At the hybrid DFT (HSE06) level, aluminum-site cobalt in Al4Sb3As (space group P-43m) shows a (0/−1) charge transition level above the VBM of 0.14 eV and a (0/−1) charge transition level below the CBM of 1.30 eV.

According to r2SCAN with HSE06 band edges, oxygen-site nitrogen in rubidium dihydrogen phosphite (space group P21/c) (site 4e at 0.33 0.13 0.76) has a (+3/+1) charge transition level above the VBM of 0.65 eV, a (+3/+1) charge transition level below the CBM of 7.45 eV, a (0/−1) charge transition level above the VBM of 3.90 eV and a (0/−1) charge transition level below the CBM of 4.20 eV.

At the DD-RSH-CAM level, a missing cadmium atom in CdGaPS (space group R3m) (remark: further charges may be stable) shows a (−1/−2) charge transition level above the VBM of 1.22 eV and a (−1/−2) charge transition level below the CBM of 1.15 eV.

At the r2SCAN with HSE06 band edges level, sulfur-site nitrogen in Cu2In2TeS3 (space group C2) (site 2b at 0 0.2 0.5) shows a (0/−1) charge transition level above the VBM of 0.16 eV and a (0/−1) charge transition level below the CBM of 0.88 eV.

At the r2SCAN with HSE06 band edges level, a missing phosphorus atom in GaAlP2 (space group R3m) (site 3a at 0 0 0.62) (remark: further charges may be stable) shows a (+3/+1) charge transition level above the VBM of 0.35 eV, a (+3/+1) charge transition level below the CBM of 1.91 eV, a (+1/0) charge transition level above the VBM of 1.21 eV, a (+1/0) charge transition level below the CBM of 1.05 eV, a (0/−1) charge transition level above the VBM of 1.27 eV and a (0/−1) charge transition level below the CBM of 0.99 eV.

According to hybrid DFT (HSE06), cadmium-site indium in CdZn3Se4 (space group P-43m) has a (+1/0) charge transition level above the VBM of 2.08 eV and a (+1/0) charge transition level below the CBM of 0.02 eV.

According to r2SCAN+rVV10 with HSE06 band edges, Se on Mo's site in W2MoSe6 (space group P-6m2) has a (+1/0) charge transition level above the VBM of 0.15 eV, a (+1/0) charge transition level below the CBM of 1.38 eV, a (0/−1) charge transition level above the VBM of 0.70 eV, a (0/−1) charge transition level below the CBM of 0.83 eV, a (−1/−2) charge transition level above the VBM of 1.27 eV and a (−1/−2) charge transition level below the CBM of 0.26 eV.

At the hybrid DFT (HSE06) level, Si on P's site in K3AlP2 (space group P-1) (site 2i at 0.5 0.83 0.32) (remark: further charges may be stable) shows a (0/−1) charge transition level above the VBM of 0.76 eV and a (0/−1) charge transition level below the CBM of 0.65 eV.

According to hybrid DFT (HSE06), an interstitial hydrogen atom in magnesium sulfate (space group Pnma) has a (+1/−1) charge transition level above the VBM of 4.99 eV and a (+1/−1) charge transition level below the CBM of 2.85 eV.

At the r2SCAN+rVV10 with HSE06 band edges level, Zr on Bi's site in BiSbTe3 (space group P2/m) (remark: further charges may be stable) shows a (+1/0) charge transition level above the VBM of 0.63 eV and a (+1/0) charge transition level below the CBM of 0.00 eV.

According to hybrid DFT (HSE06), Li on Zn's site in SrZnPF (space group P4/nmm) has a (0/−1) charge transition level above the VBM of 0.05 eV and a (0/−1) charge transition level below the CBM of 1.66 eV.

At the r2SCAN with HSE06 band edges level, sulfur-site nitrogen in Cd4OS3 (space group Pmn21) (site 4b at 0.25 0.33 0.11) shows a (0/−1) charge transition level above the VBM of 0.94 eV and a (0/−1) charge transition level below the CBM of 0.83 eV.

According to r2SCAN with HSE06 band edges, Li on Zn's site in Zn2SnSiP4 (space group I-4) (site 2c at 0 0.5 0.25) has a (0/−1) charge transition level above the VBM of 0.04 eV and a (0/−1) charge transition level below the CBM of 1.91 eV.

According to hybrid DFT (HSE06), tin-site thulium in ZrSnS3 (space group Pnma) (remark: further charges may be stable; 4f levels left out) has a (+1/0) charge transition level above the VBM of 1.50 eV and a (+1/0) charge transition level below the CBM of 0.02 eV.

At the r2SCAN with HSE06 band edges level, oxygen-site nitrogen in orthorhombic zirconium tungsten phosphate (site 8d at 0.07 0.35 0.87) shows a (+2/+1) charge transition level above the VBM of 0.99 eV, a (+2/+1) charge transition level below the CBM of 4.28 eV, a (+1/0) charge transition level above the VBM of 1.15 eV, a (+1/0) charge transition level below the CBM of 4.12 eV, a (0/−1) charge transition level above the VBM of 2.04 eV and a (0/−1) charge transition level below the CBM of 3.24 eV.

At the hybrid DFT (HSE06) level, oxygen-site nitrogen complexed with an interstitial fluorine atom in m-hafnium oxide (remark: N_O–F_i(+4) can rearrange into a lower defect; the host may rearrange around N_O–F_i(+4); N_O–F_i(+3) can rearrange into a lower defect; the host may rearrange around N_O–F_i(+3); N_O–F_i can rearrange into a lower defect) shows a (+4/+3) charge transition level above the VBM of 1.00 eV and a (+4/+3) charge transition level below the CBM of 4.68 eV.

At the hybrid DFT (HSE06) level, calcium on the vanadium site in calcium pyrovanadate (space group C2/m) shows a (+3/+2) charge transition level above the VBM of 0.86 eV, a (+3/+2) charge transition level below the CBM of 3.92 eV, a (+2/+1) charge transition level above the VBM of 1.41 eV, a (+2/+1) charge transition level below the CBM of 3.36 eV, a (−2/−3) charge transition level above the VBM of 3.06 eV and a (−2/−3) charge transition level below the CBM of 1.72 eV.

According to hybrid DFT (HSE06), indium-site beryllium complexed with indium-site zinc in zincblende indium phosphide (space group F-43m) (remark: the host may rearrange around Be_In–Zn_In(0)) has a (0/−2) charge transition level above the VBM of 0.39 eV and a (0/−2) charge transition level below the CBM of 0.96 eV.

At the hybrid DFT (HSE06) level, phosphorus-site oxygen in BeSnAsP (space group I212121) (remark: further charges may be stable) shows a (+1/−1) charge transition level above the VBM of 0.20 eV, a (+1/−1) charge transition level below the CBM of 1.18 eV, a (−1/−2) charge transition level above the VBM of 1.27 eV and a (−1/−2) charge transition level below the CBM of 0.11 eV.

According to r2SCAN with HSE06 band edges, a missing zinc atom in ordered inverse spinel zinc orthotitanate (site 4a at 0 0.24 0) has a (+3/+2) charge transition level above the VBM of 0.51 eV, a (+3/+2) charge transition level below the CBM of 3.65 eV, a (+2/+1) charge transition level above the VBM of 0.79 eV and a (+2/+1) charge transition level below the CBM of 3.37 eV.

At the hybrid DFT (HSE06) level, In on Zn's site in ZnInAsTe (space group R3m) shows a (+1/0) charge transition level above the VBM of 1.01 eV and a (+1/0) charge transition level below the CBM of 0.00 eV.

According to hybrid DFT (HSE06), an oxygen–scandium divacancy in C-type scandium oxide (remark: the host may rearrange around v_O–v_Sc(+2)) has a (+2/−1) charge transition level above the VBM of 1.39 eV and a (+2/−1) charge transition level below the CBM of 4.31 eV.

According to hybrid DFT (HSE06), an interstitial nickel atom in rocksalt magnesium oxide (remark: further charges may be stable) has a (+2/+1) charge transition level above the VBM of 1.87 eV, a (+2/+1) charge transition level below the CBM of 4.68 eV, a (+1/0) charge transition level above the VBM of 4.24 eV and a (+1/0) charge transition level below the CBM of 2.30 eV.

At the r2SCAN with HSE06 band edges level, beryllium-site manganese in SrBe2N2 (space group I4/mcm) (remark: further charges may be stable) shows a (+2/+1) charge transition level above the VBM of 0.85 eV, a (+2/+1) charge transition level below the CBM of 2.22 eV, a (+1/0) charge transition level above the VBM of 1.98 eV and a (+1/0) charge transition level below the CBM of 1.09 eV.